Computed values

| crystal | case | functional | remark | result |
|---|---|---|---|---|
| a-HfO2 slab with 6.7 surface OH per nm² | (cyclopentadienyl)tris(dimethylamido)zirconium adsorbed on a full inhibitor layer of butanethiol (bound by BuSH + OH* → C4H9S* + H2O; 3.3 per nm²), less one molecule per cell,, cell footprint 1.19 nm² | transition-state theory on HSE06-D3(BJ)//r²SCAN+rVV10 | not checked against measurements; one patch of a glass that a learned potential made; with estimated vibrations | Arrhenius activation energy for molecular desorption (250 °C) 0.96 eV; log10 k_des (k_des in s⁻¹) for desorption of the intact molecule at 150 °C 7.5; log10 k_des (k_des in s⁻¹) for desorption of the intact molecule at 250 °C 9.8; log10 k_des (k_des in s⁻¹) for desorption of the intact molecule at 350 °C 11.2 |
| clean TiN(100) surface | reaction AlH3(NMe3) → AlH3* + NMe3* (AlH3(NMe3) = trihydrido(trimethylamine)aluminium) at a full inhibitor layer of aniline (bound by aniline → C6H6N* + ½ H2; 4.5 per nm²), cell footprint 1.78 nm² | r²SCAN+rVV10 | not checked against measurements; other bonds change too; the inhibitors move aside, over an unknown barrier | energy of the adsorbed products relative to the separated reactants 0.48 eV |
| clean Cu(111) surface | reaction SiH2(NEt2)2 → C8H21N2Si* + H* (by C-H scission; SiH2(NEt2)2 = bis(diethylamino)silane) at a full inhibitor layer of butanethiol (bound by BuSH → C4H9S* + ½ H2; 6.1 per nm²), less one molecule per cell,, cell footprint 1.48 nm² | rev-vdW-DF2//r²SCAN+rVV10 | not checked against measurements | energy of the adsorbed products relative to the separated reactants 1.53 eV |
| clean Ru(0001) surface | reaction HfI4 → HfI3* + I* at a full inhibitor layer of 3-hexyne (bound by hexyne → C6H9* + ½ H2; 3.2 per nm²), less one molecule per cell,, 1.57 nm² slab cell, gas phase at 10 Pa | transition-state theory on r²SCAN+rVV10 | not checked against measurements; from a constrained structure, not a true saddle; the inhibitors move aside, over an unknown barrier; the rate leaves out the wait in a deeper state, so may be far too fast; the top may be a constrained point on the way into the layer; with estimated vibrations | log10(ν / s⁻¹) of the reaction out of the adsorbed state at 250 °C 12.7 |
| methylated amorphous SiO2 (a model of SiOCH), with 2.8 Si-CH3 and 1.4 OH per nm² | reaction O-H* + Ir(MeCp)(chd) → O-Ir(MeCp)(chd·H)* (Ir(MeCp)(chd) = (1,3-cyclohexadiene)(methylcyclopentadienyl)iridium) at a full inhibitor layer of (dimethylamino)trimethylsilane (bound by SiMe3(NMe2) + H* → SiC3H9* + C2H7N; 0.7 per nm²), 1.45 nm² cell, gas at 10 Pa | transition-state theory on HSE06-D3(BJ)//r²SCAN+rVV10 | not checked against measurements; one patch of a glass that a learned potential made; the slab may have a lower form; with estimated vibrations | log10 of the forward rate constant from the adsorbed state (s⁻¹) at 250 °C -8.6 |
| bare W(110) | reaction [C4H9S]* + Mo(cht)(CO)3 → [C4H9S]Mo(cht)(CO)2* + CO (Mo(cht)(CO)3 = tricarbonyl(cycloheptatriene)molybdenum) at a full inhibitor layer of butanethiol (bound by BuSH → C4H9S* + ½ H2; 6.1 per nm²), 1.48 nm² cell | rev-vdW-DF2//r²SCAN+rVV10 | not checked against measurements; from a constrained structure, not a true saddle | apparent activation energy relative to the separated reactants 7.93 eV |